- orthorhombic PdCoCrSrP3 (space group Pbcm): r2SCAN meta-GGA ΔHf -0.68 eV atom⁻¹
- triclinic TiAg5S4 (space group P-1): r2SCAN+rVV10 ΔHf -0.49 eV atom⁻¹
- Ta3V (space group Immm): r2SCAN meta-GGA ΔHf 0.02 eV atom⁻¹
- orthorhombic CuLuO3 (space group Cmc21): r2SCAN+U ΔHf -2.25 eV atom⁻¹
- BeSn2N2 (space group Pm): r2SCAN meta-GGA ΔHf -0.31 eV atom⁻¹
- rhombohedral InScSe3 (space group R3m): r2SCAN+rVV10 ΔHf -1.30 eV atom⁻¹
- monoclinic PdMgY2O5 (space group Pc): r2SCAN meta-GGA ΔHf -2.86 eV atom⁻¹
- Sb3S4 (space group P-3m1): r2SCAN+rVV10 ΔHf -0.23 eV atom⁻¹